unsupported (111) thin film of fluorite-structured CeO2 (Fm-3m) with 5 cation layers, with 5 HF taken up on each face per 51 Å² cell by PBEsol on r²SCAN+rVV10 geometries (remark: not checked against measurements; some molecules are loosely bound and turn easily; sensitive to the arrangement of H) → magnitude of the difference between its faces' vacuum levels 0.00 eV
free-standing (101) slab of tetragonal (P42/nmc) Hf0.5Zr0.5O2 with 2 cation layers, indexed on a 3.6 × 3.6 × 5.2 Å cell, Hf and Zr in alternate planes, with 4 × (O replaced by 2 F) on each face per 45 Å² cell by LDA on r²SCAN+rVV10 geometries (remark: not checked against measurements; the film left that phase as it relaxed, and what it became depends on the search) → magnitude of the difference between its faces' vacuum levels 0.04 eV
freestanding GeO2 thin film with (110) surfaces and 4 cation layers derived from the orthorhombic α-PbO2-type structure (Pbcn), indexed on a 4.3 × 5.3 × 4.8 Å cell, with 2 H2O taken up on each face per 33 Å² cell by r²SCAN on r²SCAN+rVV10 geometries (remark: not checked against measurements; sensitive to the arrangement of H) → magnitude of the difference between its faces' vacuum levels 0.00 eV